First-principles data

When ScCuGe (P-62m) is calculated with r2SCAN, the bulk modulus B0 is 114 GPa. We ran PBEsol, harmonic on Tl2Ag2TeS (Pmn2_1, orthorhombic) and found that its lowest Γ-point optical phonon frequency (PBEsol, negative if imaginary) is 19 1/cm, its highest Γ-point phonon frequency without LO-TO splitting (PBEsol) is 214 1/cm, its lowest cell-doubling zone-boundary phonon frequency from PBEsol (imaginary frequencies given as negative) is 15 1/cm, its most negative imaginary-mode wavenumber calculated with the PBEsol functional (0 if none) is 0 1/cm, its PBEsol highest phonon frequency ω_max is 219 1/cm and its mean vibrational frequency calculated with the PBEsol functional is 81 1/cm. When AgPdCrF6 (R3, rhombohedral) is calculated with PBE, the max. atomic moment is 2.15 μB, the magnetization is 0.09 T and the FM stabilisation energy against the most favourable competing order is -75 meV per magnetic atom. When Mg2C3 (C2/m) is calculated with r2SCAN, the mass per unit volume is 2.59 g/cm^3 and the E_coh per atom is 5.14 eV/atom. Measurements on it find a density of 2.58 g/cm³ (β, monoclinic). We ran r2SCAN on CsLa2CuSe6 (C2/c, monoclinic) and found that its magnetic moment is 0.00 μB/atom. We ran r2SCAN on Mn2FeTaO6 (R-3, rhombohedral) and found that its average volume per atom is 11.1 Å³/atom. We ran r2SCAN on Rh3Be4 (R-3m, rhombohedral) and found that its mass per unit volume is 7.85 g/cm^3, its energy relative to competing phases is 157 meV per atom, its E_coh per atom is 4.99 eV/atom and its density of states at the Fermi level is 0.36 per eV per atom. When FeOCl (Pca2_1, orthorhombic) is calculated with r2SCAN+U, the mass per unit volume is 2.78 g/cm^3. Measurements on FeOCl (Pmmn) find a density of 3.606 g/cm³ (single crystal, X-ray density).